Computed values

elemental ruthenium (Ru) (P6₃/mmc, no. 194), Ta_Ru-C_i pair, 96 atoms in the defect-free supercell; PBEsol on rescaled r²SCAN geometries (remark: not checked against measurements); binding energy of the lowest-energy configuration found (positive = attractive) 0.231 eV
one Se atom on suspended monolayer hexagonal BN with a 21.8° tilt boundary composed of pentagon and heptagon rings that has N–N bonds, the relaxed defect's faces differ, one named the top side; rev-vdW-DF2 on r²SCAN+rVV10 geometries (remark: barely checked against measurements); atomic binding energy at the strongest binding site (free-atom reference, exothermic positive) 1.58 eV; energy relative to an adatom on the pristine sheet, at its deepest site -0.91 eV
molybdenum (Mo) (Im-3m, no. 229), complex of substitutional Ru_Mo with off-centre F_Mo, 108 atoms in the defect-free supercell; RPBE on rescaled r²SCAN geometries (remark: the same calculation in r2SCAN missed its lab check on indium's pairs in Cu and Ag; may include binding to the vacancy beside F); binding energy of the lowest-energy configuration found (positive = attractive) 0.372 eV
Cu (Fm-3m), Mo-Mo pair (Mo on Cu's site), 108-site supercell, 4.41 Å apart, on lattice sites 4.37 Å apart, sharing 2 host neighbours; r²SCAN (remark: this method missed its lab check on indium's pairs in Cu and Ag; the interaction reaches far, so further shells and periodic images may matter); binding energy (positive for attraction) 0.163 eV